Q: What does a learned potential, on a structure that it relaxed and DFT didn't give for 413 MAX phase AlTi4N3 (partner: Ni(111), face: (1 1 0))?
A: The work of adhesion to Ni(111) by a learned potential, on a structure that it relaxed and DFT didn't is 3.64 J/m², the wetting ratio with Ni(111) by a learned potential, on a structure that it relaxed and DFT didn't is 0.77 and the energy of the interface with Ni(111) by a learned potential, on a structure that it relaxed and DFT didn't is 1.76 J/m².